crystal; space group; case; method; remark; result
trigonal TaWS2Se2; P3m1, #156; +1% (0001) biaxial strain; HSEsol; -; calculated band gap 0.0 eV
tetragonal Mn2PtGe; P4/mmm, #123; -; PET-OMat-S (machine-learned potential); -; ΔE_f -0.2 eV/atom
tetragonal HfMo5; P4/mmm, #123; -; BEEF-vdW; -; frequency of the lowest Γ-point optical mode (negative values denote imaginary frequencies) 82.60 1/cm
monoclinic TlAuI2; C2/m, #12; -1% uniaxial strain parallel to [001]; PBEsol; without LO-TO splitting; highest Γ-point phonon frequency 200 1/cm
double perovskite Ba2MnWO6; Fm-3m, #225; -; HSE06; not the ground state; V/N 14 Å³/atom
orthorhombic In2BN2P; Imm2, #44; -; PBEsol0; -; calculated band gap 1.4 eV
In4SbAs3; Pm-3m; -; LAK; -; V/N 26 Å³/atom
L12 Au3Cu; -; ε_biax = +2% in the (110) plane, all other strains zero; r2SCAN; -; "strain-induced change in total energy 12.05 meV per atom; mean biaxial stress (tension positive) 5.751 GPa"
rhombohedral Sn3TeSe5; R3, #146; -; HSE06; -; calculated band gap 0.9 eV
hexagonal FeNiAs; P-62m, #189; -; rev-vdW-DF2; not the ground state; "spin polarisation in the vicinity of the Fermi level -49.15 %; largest local spin magnetic moment μ_spin 1.562 Bohr magnetons"
HfSn4Se10; P-3m1; -; r2SCAN0; -; calculated band gap 2.1 eV
SrAgSCl; P4/nmm; +2.4% uniaxial strain along [001], other dimensions held; r2SCAN+D3(BJ)-ATM; without LO-TO splitting; highest Γ-point phonon frequency 275 1/cm
CdI2-type HfSe2; -; -; PET-OMat-S+D3(BJ) (machine-learned potential); -; frequency of the lowest Γ-point optical mode (negative values denote imaginary frequencies) 88.44 1/cm
PbHg2MgTe4; I-4; -; PBEsol; -; bulk elastic modulus 36 GPa
ZrRh2; Fd-3m; -; HSE12s; -; density of states N(E) averaged over approximately E_F ± 0.2 eV 0.848 states/eV per atom
CrIr3; Pm-3m; -; PBEsol; -; V/N 13 Å³/atom
Pd4Si; Cmmm; -; r2SCAN; -; density of states N(E) averaged over approximately E_F ± 0.2 eV 0.376 states/eV per atom
Ba4AsTe2I; I4/mmm; -; WC; -; calculated band gap 0.7 eV
rhombohedral Y2InN; R-3m, #166; -; SevenNet-l3i5 (machine-learned potential); -; frequency of the lowest Γ-point optical mode (negative values denote imaginary frequencies) 78.42 1/cm
rhombohedral Mg3CdSe2Te2; R3m, #160; -; r2SCAN+SOC; -; V/N 30 Å³/atom
tetragonal CaGeP2; I-42d, #122; -; evGW0@r2SCAN; -; calculated min. direct gap 2.366 eV
tetragonal Cd2Hg2ZnS5; I-4m2, #119; -0.5% (001) biaxial strain; PBEsol; -; frequency of the lowest Γ-point optical mode (negative values denote imaginary frequencies) 26.62 1/cm
rhombohedral Ge5S2Se2Te; R3m, #160; -; r2SCAN; -; ΔE_f -0.1 eV/atom
rhombohedral NbMo4; R-3m, #166; -; r2SCAN; -; V/N 16 Å³/atom
rhombohedral MgSc2GeO6; R3, #146; using the MgSc2SnO6 cell parameters; PBEsol; -; static k value 20
trigonal NaIrS2; P-3m1, #164; -; TASK; -; conduction-band effective mass 0.50 m_e
MgAg2SnS4; I-42m; -; vdW-DF3-opt1; -; directionally averaged hole effective mass (harmonic mean) 0.255 m_e
tetragonal FePt2Ni; P4/mmm, #123; ε_biax = +1% in the (001) plane, all other strains zero; EAM (force field); -; frequency of the lowest Γ-point optical mode (negative values denote imaginary frequencies) 100.1 1/cm
trigonal Pb4Zn2S3Se3; P3m1, #156; -; r2SCAN; -; directionally averaged hole effective mass (harmonic mean) 0.465 m_e
TiCoAl; I4mm; -1% uniaxial strain along [001]; PBEsol; -; "basal-plane ρ_e-ph at 300 K 45.51 μΩ cm; ρ_ph(300 K) along c 34.52 μΩ cm; λ_ep 0.492; mean free path of electrons at 300 K 3.569 nm"
monoclinic LaCuSnS3; P21/m, #11; -; CHGNet 0.3.0 (machine-learned potential); -; V/N 25 Å³/atom
tetragonal BaSrGa2Al2; P4mm, #99; -; r2SCAN; -; V/N 26 Å³/atom